DFT results

With r2SCAN, we obtain for CrBeB (chromium beryllium boride) (Pnma) a largest local moment of 0.91 Bohr magnetons, a volume magnetization μ0M of 0.00 T, a magnitude of the spin polarisation P at the Fermi energy of 0.0 % and a min(E_non-FM) − EFM of -4 meV per magnetic atom.
With DD-r²SCANH with spin-orbit coupling, we obtain for RbAs₄O₆I (P6/mmm) a bandgap difference (lowest direct − fundamental, DD-r2SCANH) of 0.58 eV.